Computed values

HfV3O8 (space group Pm, monoclinic) by SevenNet-l3i5 (machine-learned potential) -> volume 17.8 Å³ per atom
Ca2ScVO6 (space group I4/m, tetragonal) by LDA (remark: doubtful) -> mh* (harmonic average over directions) 0.691 m_e
AgBiO2 (space group P4mm), at 1.5 GPa by PBEsol -> volume 14.5 Å³ per atom
Nb3AsP2 (space group Cm, monoclinic) by PET-OMAD-S (machine-learned potential) -> volume 16.1 Å³ per atom